First-principles data

## InGaAl2B2As6 [Pm]
DFT (PBEsol) results
E_mix (ref. InAlBAs3 and GaAlBAs3, both Pm): 2.062 meV atom⁻¹